Simulation summary

* gas-phase negative ion formation via e⁻ + B(CF3)Cl2 → B(CF3)Cl + Cl⁻: CCSD(T)//ωB97X-D3(BJ) (remark: not checked against measurements) 0 K thermochemical threshold energy 1.69 eV